| Crystal | Space group | Case | Functional | Remark | Result |
|---|---|---|---|---|---|
| PtCu2 | P-3m1 | (10-10) surface, 11.6 Å film | SevenNet-l3i5 (machine-learned potential) | - | surface energy per unit area 1.61 J m⁻² |
| argyrodite Li6PO5Cl | - | neutral Li vacancy defect, 52 atoms per supercell | DD-PBE0 | - | calculated energy gap between occupied and unoccupied states 4.627 eV; net magnetic moment of the simulation cell (spin only) 1 μB; largest atomic spin magnetic moment 0.850 μB |
| Ta2VC2(11-20) | R-3m | 6.1 Å thick film | DFT-r2SCAN | - | surface energy per unit area 3.59 J m⁻² |
| LaO2 | Immm | Ti substituting for La, 1 in 10 | DFT-HSE06 | - | calculated energy gap between occupied and unoccupied states 2.422 eV; net magnetic moment of the simulation cell (spin only) 1 μB; largest atomic spin magnetic moment 0.735 μB |
| Sc2TiB6(10-10) | P6/mmm | 4.6 Å thick film | r²SCAN+D3(BJ)-ATM | - | average DOS within approximately ±0.2 eV of the Fermi level 0.331 states/eV per atom |
| MgTiPd | P4/nmm | neutral Pd-on-Ti antisite, 54-atom cell | MS0 | - | average DOS within approximately ±0.4 eV of the Fermi level 0.544 states/eV per atom |
| LaZnNiGe2(100) | I-4m2 | 4.1 Å thick film | DFT-HSE06 | - | calculated band-gap energy 0.00 eV |
| La5Pb3C | P6_3/mcm | N on the C site, 1-in-4 replacement | BEEF-vdW | - | average DOS within approximately ±0.4 eV of the Fermi level 0.870 states/eV per atom |
| Mo2SSe2Te | C2/m | sheet, 1 layer | MGGAC | doubtful | electron affinity χ 3.75 eV |
| TiNiSi | P-62m | Ge on the Si site (next to 3 Ni and 6 Ti), 1-in-9 replacement | DFT-HSE06 | - | substitution energy 0.45 eV |
| ZrPd3Ge3Si | Pm | - | HSE12 | - | average DOS within approximately ±0.4 eV of the Fermi level 0.330 states/eV per atom |
| Ti3Co2 | P4/mmm | Ni on the Co site (13-fold site), 1-in-16 replacement | SevenNet-0 (machine-learned potential) | - | substitution energy 0.14 eV |
| chalcopyrite copper gallium telluride | - | Cr on the Cu site, 1-in-10 replacement | N12 | - | net magnetic moment of the simulation cell (spin only) 4.952 μB; largest atomic spin magnetic moment 3.809 μB |
| Mg4PdAl | I422 | - | EAM (force field) | - | Hill shear modulus 8.89 GPa; Young's modulus (Voigt–Reuss–Hill average) 25.41 GPa; single-crystal elastic constant C11 62.48 GPa; single-crystal elastic constant C12 62.16 GPa; single-crystal elastic constant C13 47.72 GPa; single-crystal elastic constant C33 96.49 GPa |
| Mn2Pt5Zn(100) | Pbam | 10.9 Å thick film | DFT-r2SCAN | - | calculated band-gap energy 0.00 eV |
| ZrTi2H4 | Fd-3m | W on the Ti site, 1-in-16 replacement | DFT-r2SCAN | doubtful | substitution energy 1.34 eV |